crystal  space group  case  functional  remark  result
SiHMe3 adsorbed on amorphous SiO2 with 4.1 OH per nm²  -  coverage 0.69 per nm², intact  HSE06-D3//r2SCAN+rVV10  the same calculation in r2SCAN+rVV10 missed its lab check; one small patch, and a learned potential made the glass; the surface is metastable, as it has a lower form  adsorption energy (negative if bound) -0.78 eV
r-TiO2 (rutile phase)  -  (110) film at +0.5% biaxial strain, space group Ima2, the ideal rutile cell's axes a ≤ b  DFT (PBEsol)  not checked against measurements  lattice constant a 4.597 Å; lattice constant b 4.597 Å; lattice constant c 2.954 Å; volume per formula unit 31.22 Å³; largest deviation of a cell angle from 90° 0.5 degrees
isolated As⁰–Cs⁰ atom pair  -  lowest electronic state found  scalar-relativistic r2SCAN  -  energy of the next electron configuration found above the lowest (0.7 Å apart) 0.43 eV; energy of the next electron configuration found above the lowest (2.2 Å apart) 0.93 eV; energy of the next electron configuration found above the lowest (2.4 Å apart) 0.05 eV; energy of the next electron configuration found above the lowest (2.6 Å apart) 0.61 eV; energy of the next electron configuration found above the lowest (2.8 Å apart) 0.34 eV
RuCp2 on bare Ti(0001)  -  coverage 0.84 per nm², intact  r2SCAN+rVV10  this method missed its lab check; partly dissociated, with a bond stretched by over 18%; may include a change of the slab's magnetic state; the slab's magnetism is unchecked; the slab's magnetism is probably much exaggerated; at best metastable, as a reacted form is lower in r2SCAN+rVV10  adsorption energy (negative if bound) -3.97 eV
dissociation step EtC5H5(ad) → EtC5H4(ad) + H(ad) on the Ru(10-11) facet  -  EtCpH: 1-ethylcyclopentadiene  r2SCAN+rVV10//rev-vdW-DF2  the same calculation in rev-vdW-DF2 missed its lab check  activation barrier from the adsorbed reactant 0.35 eV; energy of the transition state relative to the gas-phase reactant -3.00 eV
otherwise clean Ge(001)-2×1, with one C atom as the first atom's partner in its dimer  -  reaction H* + H* → H2(g) (recombinative desorption) at neighbouring atoms of two dimers in one row (Ge-H and Ge-H), 2.56 nm² cell  r2SCAN+rVV10  this method missed its lab check on barriers; a spin crossing wasn't calculated; a structure isn't fully relaxed; its electronic state is in doubt  reverse barrier (from the adsorbed products) 0.40 eV
rutile TiO2 with 1 Al for Ti and 1 interstitial H in 8 formula units  -  lowest arrangement found, stress-free, space group P1  r2SCAN+rVV10  not checked against measurements  mean bond length of Al 1.916 Å; shortest bond of Al 1.888 Å; effective coordination number of Al 6; largest displacement of Al from its ideal site 0.02 Å; mean bond length of Ti 1.945 Å; shortest bond of Ti 1.828 Å
hydrogenated amorphous Si network (H12Si108) in which 10% of the atoms are H  -  one NH3 molecule  transition-state theory on PBE0-D3(BJ) on r2SCAN+rVV10 geometries  not checked against measurements; a learned potential made the glass; for the intact gas, which may also react with the glass; uncertain by an order of magnitude or more; a real film may be far more permeable; in some cells the gas only turns or shifts at the saddle, or the barrier is only a lower bound for its path, or a lower path may be missing, or the top is approximate, as no saddle converged, or what the saddle joins is unconfirmed, or another electronic state may be lower  log10 of the permeability in mol/(m s Pa) (dilute gas, 200 °C, median over 5 cells) -43.6; log10 of the permeability in mol/(m s Pa) (dilute gas, 400 °C, median over 5 cells) -35.3
the intermediate in the aqueous cleavage of the Si-N bond of Si(NH2)3-N(CH3)2 (a cluster model of SiCN) by HF with H3O⁺  -  3 further explicit waters, etchant at 1 mol/L, its parts already together, associative path; at this point: adduct  ωB97M-V/SMD//B3LYP-D4  -  Si-N Wiberg bond order (bond to the leaving group) 0.43; intrinsic atomic orbital charge on the central Si 1.78 e; intrinsic atomic orbital charge on the leaving N -0.47 e; Si-F Wiberg bond order (new bond) 0.58
β-Si3N4(0001) with 6.0 OH and 6.0 NH per nm²  -  reaction O-[C3H9Si]* + MoO2Cl2 → O-MoOCl2(O[C3H9Si])* at a full inhibitor layer of (dimethylamino)trimethylsilane (bound by SiMe3(NMe2) + H* → SiC3H9* + C2H7N; 2.0 per nm²), less one molecule per cell,, 1.50 nm² cell  r2SCAN+rVV10  not checked against measurements; the slab has a lower form  reaction energy (from the separated reactants to the adsorbed products) -0.45 eV
reaction Ti(CH3CH(CH3)O)4* → Ti(CH3CH(CH3)O)3* + CH3CH(CH3)O* on Si-terminated C54-TiSi2(111)  -  -  harmonic transition-state theory on rev-vdW-DF2  this method missed its lab check on barriers  log10 of the forward rate constant in s⁻¹ (200 °C) -0.9; log10 of the forward rate constant in s⁻¹ (300 °C) 1.5; log10 of the forward rate constant in s⁻¹ (400 °C) 3.2; log10 of the backward rate constant in s⁻¹ (300 °C, per site at unit coverages) -1.8; log10 of the reaction probability per collision from the gas (300 °C) -4.3
RhP3  Im-3, No. 204  r2SCAN structure  r2SCAN + Boltzmann transport with a constant mean free path  not checked against measurements; its Fermi surface is small, so slight doping could change this greatly  transverse orbital magnetoresistance Δρ/ρ (averaged over three axes, with field times mean free path at 100 T nm) 2.5 %; transverse orbital magnetoresistance Δρ/ρ (averaged over three axes, with field times mean free path at 1000 T nm) 140 %; longitudinal orbital magnetoresistance Δρ/ρ (averaged over three axes, with field times mean free path at 100 T nm) 0.36 %; longitudinal orbital magnetoresistance Δρ/ρ (averaged over three axes, with field times mean free path at 1000 T nm) 4.1 %
Ge-doped t-Hf0.5Zr0.5O2 (P42/nmc, 6.25% Ge on cation sites)  -  clamped to the polar phase's (001) plane at -3% biaxial strain, in its own lowest orientation, one quasi-random Hf15Zr15Ge2O64 cell  DFT-LDA  not checked against measurements; the tetragonal cell is distorted, and is tetragonal only on average  mean optical permittivity 5.26
hydrogenated amorphous silicon carbonitride (a-SiCN:H, 39 at.% H, Si36N22C28H54 cell)  -  reaction Si-H + CH3OH → Si-OCH3 + H2 of one molecule with one Si-H bond, at one 1.49 Å bond picked as typical, with the attacked Si bonded to 1 H, 2 N and 1 C, and the leaving H to 1 Si  transition-state theory on r2SCAN+rVV10  not checked against measurements; the glass is a bond-switching model; no tunnelling or back reaction  log10 of the prefactor in s⁻¹ (including the zero-point term, 25 °C) 14.7; log10 of the rate constant in s⁻¹ (once the molecule is beside the bond, 400 °C) -1.5; log10 of the rate per bond in s⁻¹ (in equilibrium with the gas at 1 bar, 400 °C) -6.1; log10 of the prefactor in s⁻¹ (including the zero-point term, 400 °C) 13.5; log10 of the rate constant in s⁻¹ (once the molecule is beside the bond, 900 °C) 4.5; log10 of the rate per bond in s⁻¹ (in equilibrium with the gas at 1 bar, 900 °C) -1.5
gaseous Rh(Me-amd)(C2H4)2  -  name: (N,N'-dimethylacetamidinato)bis(ethylene)rhodium  binary-encounter-Bethe (BEB) theory on Hartree-Fock orbitals with an ωB97M-V threshold  not checked against measurements; Hartree-Fock's electronic state may differ from DFT's  total electron-impact ionization cross section at 50 eV 28.6 Å²; total electron-impact ionization cross section at 70 eV 30.5 Å²; total electron-impact ionization cross section at 100 eV 29.9 Å²; total electron-impact ionization cross section at 200 eV 24.1 Å²; total electron-impact ionization cross section at 500 eV 14.3 Å²; total electron-impact ionization cross section at 1000 eV 8.70 Å²
Mo(110) surface with a 1/2 ML (2×1) oxygen overlayer in threefold sites  -  C atom (in C9H17HfN2; bonded to H, 2 C and Hf; one of 5 alike) of reacted HfCp(NMe2)3 (split into C9H17HfN2 (on Mo and O) and C2H6N (on Mo)), coverage 0.89 per nm²  r2SCAN on r2SCAN+rVV10 geometries  other products may be lower  Bader charge of C (ground state) -0.13 e; Bader charge of C (with the core hole, counting its charge) -1.29 e; adsorbate's gain of Bader electrons with the core hole (which overstates the charge transfer) 0.57; range of the initial-state C 1s shifts over the like atoms (highest less lowest) 0.13 eV
zinc-blende SiGe  F-43m, No. 216  Fe-for-Si substitution, an ordered alloy, net spin 4 μB at charge 0 and 5 μB at charge -1  HISS  the spin is unsure; from an extrapolated curve; such barriers missed their lab check, and real ones can be far lower  classical capture barrier from the configuration-coordinate curves (hole capture at charge -1) 0.24 eV
the reaction SiH2* → SiH* + H* on Si-terminated CoSi2(111)  -  -  rev-vdW-DF2  -  Si-H distance in the transition state (breaking bond) 2.37 Å; magnitude of the transition state's imaginary frequency (rigid slab) 204 cm-1; net Bader charge on the adsorbate in the transition state -0.34 e; zero-point correction to the forward barrier -0.07 eV
amorphous 5:1:3 indium-gallium-zinc oxide  -  O atom (bonded to 3 In and 1 Zn; 1.74 Å from the defect) at an O vacancy (charge 0; the missing O was bonded to 4 In; nearest metals In at 1.7 Å, In at 1.9 Å, In at 2.1 Å, In at 2.6 Å and Zn at 3.2 Å)  HSE06 on r2SCAN geometries  such values missed their lab check; a learned potential made the glass; it may ionize in a larger cell; the sign means little, as η is near 1  quadrupole coupling C_Q of ¹⁷O -2.98 MHz
interstitial oxygen in low-density amorphous InGaZnO4 (5.24 g/cm³)  -  at a site where it rests at charge 0 as a peroxide ion, with O bonded to Ga at 1.93 Å, In at 2.14 Å, and O bonded to In at 2.24 Å, Zn at 2.31 Å, In at 2.31 Å  HSE06 (relaxed in HSE06)  a learned potential made the glass; not checked against measurements, and a related check on crystals missed; the RPA puts such levels lower in energy; one site in one model  transition level below conduction band (0/-2) 0.80 eV
H_i in a-Ga-Zn-O (Ga:Zn = 5:1)  -  charge -1, with H bonded to Zn at 1.68 Å, Ga at 1.73 Å, and 2.53 Å from the nearest O  r2SCAN meta-GGA  a learned potential made the glass; this method's wavenumbers just missed their lab check  highest harmonic wavenumber of H 1465 cm-1; Bader charge of H -0.46 e
Ti2CN  I41/amd  interstitial Si, an ordered alloy  r2SCAN meta-GGA  -  Bader charge of Si 2.81 e; magnetic moment of Si 0.0 μB; relaxation volume 18.7 Å³; shortest Si-N distance 1.75 Å; shortest Si-C distance 1.81 Å; shortest Si-Ti distance 2.26 Å
amorphous In2O3 (a-In2O3)  -  In atom (bonded to 6 O at 2.08 to 2.38 Å), defect-free, quenched sample 3  HSE06 on r2SCAN geometries  such values missed their lab check, which had only other elements; a learned potential made the glass  quadrupole coupling C_Q of ¹¹⁵In -129 MHz
aqueous Si-N acid hydrolysis of Si(NH2)3-NH2 (SiN cluster model) with H3O⁺  -  3 further explicit waters, etchant at 1 mol/L, associative path  B3LYP-D4/C-PCM  this method missed its lab check; ωB97M-V's Si-N barriers are far below those from measured etch rates  Gibbs energy rise at 25 °C (between the two points that set ωB97M-V's barrier) 26.6 kJ/mol